Simulation summary

r2SCAN+rVV10 gives TiBr4 on clean Co(0001) (coverage 1.19 per nm², intact) a shortest bond from adsorbate Br to surface Co of 2.55 Å, a shortest bond from adsorbate Ti to surface Co of 2.12 Å and a largest-magnitude change in Br-Ti bond length on adsorption (signed) of 0.394 Å.